Within v2-sregTM, La2Sb (100) (space group P4/nmm) (d_slab = 9.2 Å) is found to have a work function of 2.95 eV. Substitutional Sr on the Ba site (Sr_{Ba}) in BaPd2SnSb (space group P-1) (sublattice concentration 1/6) was studied in HSE, where its density of states within about 0.4 eV of the Fermi level equals 0.411 states/eV per atom. Fe substituting for Ru in RuH (space group Fm-3m) (1 in 16) was studied in r²SCAN, where its lattice constant a equals 3.964 Å, its mean distance from the doped site to its 6 nearest neighbours equals 1.983 Å and its change in volume per atom equals -0.448 %. Within WC, Nb2TiMoC4 (space group I-4m2) is found to have a density of states within about 0.4 eV of the Fermi level of 0.426 states/eV per atom. Within PET-OMat-S (machine-learned potential), substitutional Pd on the Au site (Pd_{Au}) in NbAu2 (space group P6/mmm) (sublattice concentration 1/18) is found to have a substitution energy of -0.46 eV. A sheet of WMoVSe6 was studied in HSE, where its electron affinity equals 4.99 eV. Substitutional Fe on the Ti site (Fe_{Ti}) in tialite (aluminum titanate) (sublattice concentration 1/6) was studied in DD-r2SCANH, where its theoretical widest gap near the Fermi level equals 3.213 eV, its theoretical gap between filled and empty levels equals 3.213 eV, its net spin moment of the cell equals 4 μB and its largest spin moment on one atom equals 3.509 μB. Within WC, substitutional S on the P site (S_{P}) in B2PAs (space group Cm) (in-plane biaxial strain of +1.2%, (10-10) orientation (pseudocubic {211}), 1-in-9 substitution) (remark: doubtful: it includes the strain energy of another functional's geometry) is found to have a substitution energy of 1.69 eV. Within r²SCAN, substitutional Ca on the Sr site (Ca_{Sr}) (site 2 of 2) in Sr8AuAs5 (space group I-4) (sublattice concentration 1/16) is found to have a lattice constant a of 9.491 Å, a lattice constant c of 9.405 Å, a mean distance from the doped site to its 10 nearest neighbours of 3.405 Å and a change in volume per atom of -0.963 %. Within vdW-DF2, Y2SnS (space group I41/amd) is found to have a volume of 27.7 Å³ per atom. Within HSE, Mg4La2PtPd (010) (space group Amm2) (d_slab = 4.3 Å) (remark: doubtful: it includes the strain energy of another functional's geometry) is found to have a surface energy of 0.87 J/m². Within r2SCAN+SOC, Ba substituting for Sr (3-fold site) in Sr2Ag (space group C2/m) (1 in 24) (remark: doubtful: it includes the strain energy of another functional's geometry) is found to have a substitution energy of 0.09 eV.